DFT results

Formula	Symmetry	System	Method	Remark	Result
BaZnGa	Pnma, no. 62	-	HSE06 hybrid DFT	-	D(E) averaged from about 0.4 eV below to about 0.4 eV above E_F 0.591 states/eV per atom
Pd2AuSnSb	P3m1, no. 156	-	HSE06 hybrid DFT	-	D(E) averaged from about 0.4 eV below to about 0.4 eV above E_F 0.305 states/eV per atom
WCrCo2	P4/mmm, no. 123	neutral C interstitial (C_i), simulation box of 32 atoms	r²SCAN+rVV10	-	D(E) averaged from about 0.4 eV below to about 0.4 eV above E_F 0.782 states/eV per atom
Si7C4Ge3	P1	N substituting for C (site 1 of 4), 1 in 8	DFT-LDA	-	D(E) averaged from about 0.4 eV below to about 0.4 eV above E_F 0.166 states/eV per atom
Ca8As5Se	I-4	Si substituting for As (site 1 of 2), 1 in 10	HSE06 hybrid DFT	-	D(E) averaged from about 0.4 eV below to about 0.4 eV above E_F 0.296 states/eV per atom
ScPdAuZn	F-43m, no. 216	neutral antisite Sc on the Pd sublattice (Sc_Pd), simulation box of 32 atoms	v2-sregTM	-	D(E) averaged from about 0.4 eV below to about 0.4 eV above E_F 0.578 states/eV per atom
PtCoO2	R-3m	-	HSE06 hybrid DFT	-	D(E) averaged from about 0.4 eV below to about 0.4 eV above E_F 0.090 states/eV per atom
modified-fluorite RuO2	-	substitutional S on the O site (S_O), 1 in every 32 substituted	DFT (PBEsol)	-	D(E) averaged from about 0.4 eV below to about 0.4 eV above E_F 0.545 states/eV per atom
alpha-Ti2O3	-	substitutional Nb on the Ti site (Nb_Ti), 1 in every 16 substituted	r2SCAN meta-GGA	-	D(E) averaged from about 0.4 eV below to about 0.4 eV above E_F 0.529 states/eV per atom
RhNiZn2	Fm-3m, no. 225	-	r2SCAN meta-GGA	-	D(E) averaged from about 0.4 eV below to about 0.4 eV above E_F 0.365 states/eV per atom
SnSi4C2Ge3	Cm, no. 8	neutral antisite Ge on the C sublattice (Ge_C), simulation box of 30 atoms	HSE12s	-	D(E) averaged from about 0.4 eV below to about 0.4 eV above E_F 0.107 states/eV per atom
Sc10Ga3Bi3	P-62m, no. 189	neutral Sc self-interstitial (Sc_i), simulation box of 32 atoms	r2SCAN meta-GGA	-	D(E) averaged from about 0.4 eV below to about 0.4 eV above E_F 0.856 states/eV per atom
HfSnS2Te2	P3m1	neutral Sn-on-Hf antisite, 24-atom cell	optB88-vdW	-	D(E) averaged from about 0.4 eV below to about 0.4 eV above E_F 0.354 states/eV per atom
Sr2MgCu3As4	P-4m2, no. 115	substitutional Al on the As site (Al_As) (site 2 of 3), 1 in every 16 substituted	DFT (PBEsol)	-	D(E) averaged from about 0.4 eV below to about 0.4 eV above E_F 0.189 states/eV per atom
Sc3Cu3SiGe2	P31m	-	r²SCAN+SOC	-	D(E) averaged from about 0.4 eV below to about 0.4 eV above E_F 0.200 states/eV per atom
BaGaAl	P3m1, no. 156	neutral Ba self-interstitial (Ba_i), simulation box of 54 atoms	HSE12s	-	D(E) averaged from about 0.4 eV below to about 0.4 eV above E_F 0.537 states/eV per atom
CrAu6In	P4/mmm, no. 123	-	DFT (PBEsol)	not the ground state	D(E) averaged from about 0.4 eV below to about 0.4 eV above E_F 0.426 states/eV per atom; spin polarization around the Fermi energy 5.27 %; max. atomic spin moment m_s 3.716 μ_B
Mg2Sc4Sn3Si	Amm2	-	SCAN+rVV10	-	D(E) averaged from about 0.4 eV below to about 0.4 eV above E_F 0.450 states/eV per atom
HfNbPtS6	P3m1, no. 156	neutral antisite Pt on the S sublattice (Pt_S) (site 6 of 6), simulation box of 36 atoms	r²SCAN+rVV10	-	D(E) averaged from about 0.4 eV below to about 0.4 eV above E_F 0.282 states/eV per atom
Ba3Fe2AlO9	P-3m1, no. 164	-	HSE06 hybrid DFT	-	D(E) averaged from about 0.4 eV below to about 0.4 eV above E_F 0.160 states/eV per atom; spin polarization around the Fermi energy 73.35 %; max. atomic spin moment m_s 3.490 μ_B
SrAuSbSe3	P21/m	neutral Au vacancy, 24-atom cell	r2SCAN meta-GGA	-	D(E) averaged from about 0.4 eV below to about 0.4 eV above E_F 0.095 states/eV per atom
VW4Si10	Fmmm	neutral W vacancy (site 2 of 2), 45-atom cell	HSE06 hybrid DFT	-	D(E) averaged from about 0.4 eV below to about 0.4 eV above E_F 0.210 states/eV per atom
TiVMo2N4	P-6m2, no. 187	substitutional C on the N site (C_N) (next to 3 Mo and 3 V), 1 in every 16 substituted	r2SCAN meta-GGA	-	D(E) averaged from about 0.4 eV below to about 0.4 eV above E_F 0.391 states/eV per atom
Pd5AgSn3	P6_3/mcm, no. 193	neutral Pd monovacancy (V_Pd) (11-fold site), simulation box of 36 atoms	r2SCAN meta-GGA	-	D(E) averaged from about 0.4 eV below to about 0.4 eV above E_F 0.340 states/eV per atom